First-principles data

## β-Si3N4, C_{N} center, charge 0, spin 1/2, on the N site with 3 Si at a mean 1.73 Å, about C3h symmetry, nucleus: N with 3 Si at 1.74 Å, 2.84 Å from the atom with the most spin, mean of 2 alike
DD-PBE0 on HSE06 geometries results
isotropic ¹⁴N hfcc: 7.21 MHz
b(¹⁴N) in A∥ = a + 2b: 3.49 MHz
¹⁴N quadrupole coupling constant e²qQ/h: -1.97 MHz
Voronoi atomic spin population ρ: 0.062 electrons

## AlN, v_{Al}–v_{N}, charge +3, spin 3/2, about Cs symmetry, nucleus: N with 4 Al at 1.89 Å, 2.88 Å from the atom with the most spin, mean of 2 alike
DD-PBE0 on HSE06 geometries results
remark: a state with opposed spins is lower; the ground state is unsure
isotropic ¹⁴N hfcc: 1.24 MHz
b(¹⁴N) in A∥ = a + 2b: 0.88 MHz
¹⁴N quadrupole coupling constant e²qQ/h: 0.21 MHz
Voronoi atomic spin population ρ: 0.044 electrons